First-principles data

orthorhombic calcium rhodium oxide Ca2RhO4 in Pbam, #55 by r2SCAN → spin polarisation of the current along its most favourable direction 0.0 %, largest altermagnetic splitting between spin-up and spin-down bands 0.00 eV, mean altermagnetic spin-splitting energy ⟨ΔE⟩ 0.000 eV, E(lowest non-altermagnetic order) − E(lowest altermagnetic order) -4.1 meV per magnetic atom